Computed values

DFT (LDA) run on Cu2InGaS4 (I-4) finished: mixing energy relative to CuInS2 and CuGaS2 in the I-42d structure = 4.164 meV per atom